Ta3Al2C (001) [P4_132], slab thickness = 3.5 Å by PET-OMAD-S (machine-learned potential) -> surface formation energy 2.99 J/m2
CuNi3V4O14 [P1] by AM05 (remark: doubtful: it includes the strain energy of another functional's geometry) -> mixing enthalpy with respect to C2/c Cu2V2O7 and C2/c Ni2V2O7 -0.151 meV/atom
KInSbH [R3m], (11-20) surface, 6.8 Å film by MS-PBEl -> calculated minimum direct band gap 0.848 eV
Mg2ScSbO6 [R3], neutral Sb vacancy, 40-atom cell, from the pure elements by DFT-LDA (remark: doubtful: it includes the strain energy of another functional's geometry) -> formation energy 13.13 eV
RuCo2Rh6 [Immm] by TM (remark: doubtful: it includes the strain energy of another functional's geometry) -> mixing enthalpy with respect to I4/mmm RuRh8 and I4/mmm RuCo8 61.55 meV/atom
Zr6N6Te2S [P-31m] by PET-OMAD-S (machine-learned potential) -> Debye temperature (elastic) 448.0 K
ZrNbSe4 [P2/m] by rev-vdW-DF2 -> mean density of states in a window of roughly ±0.2 eV centred on E_F 0.453 states/eV per atom
Pt2Ni5Ga2 (110) [C2/m], slab thickness = 6.8 Å by r2SCAN meta-GGA -> mean density of states in a window of roughly ±0.2 eV centred on E_F 1.338 states/eV per atom